Simulation summary

At the r2SCAN level, Nb6Zr30C35Cl (space group #8) (treated as non-magnetic) shows a computed band gap of 0.0 eV.

At the r2SCAN+rVV10 level, MoHfSi (space group #62) shows an elongation of the equilibrium crystal habit of 1.02, a flatness of the Wulff construction of 1.012, a fraction of the Wulff shape covered by the predominant {hkl} family of 35 %, an area-averaged γ of the equilibrium crystal shape (ECS) of 2.74 J m⁻², an E_form (5 nm NP) of -0.399 eV per atom and an equilibrium crystal shape (ECS) sphericity Ψ of 0.95.

At the r2SCAN, of the electrons alone, at long wavelengths level, ZrSnO4 (space group Cmmm) shows a birefringence magnitude of 0.148 and a refractive index of 2.078.

At the HSE06 level, Cs24Cr7O28As (space group #1) (remark: the magnetic order is undecided) shows a maximum local magnetic moment of 2.10 Bohr magnetons, a saturation magnetic polarisation J_s of 0.02 T and a FM stabilisation energy against the most favourable competing order of -28 meV per magnetic atom.

According to the study of adsorption in HSE06 (starting from r2SCAN's structures), the (100) surface of ZnAl2O4 spinel (space group Fd-3m) has a H adsorption energy (HSE06) of -0.41 eV.

According to r2SCAN+U, FeCu15Lu16O48 (space group #1) has a volumetric mass density of 8.75 g/cm3 and a decomposition energy ΔE_d (compound minus competing phases) of 71 meV atom⁻¹.

At the r2SCAN level, TiAl2 (space group Cmmm) shows a net magnetic moment μ of 0.0 μB per atom.

According to r2SCAN+rVV10, K16PbSi7Se8S16 (space group Cm) has a volumetric mass density of 2.65 g/cm3, a decomposition energy ΔE_d (compound minus competing phases) of 37 meV atom⁻¹ and an E_coh per atom of 3.74 eV per atom.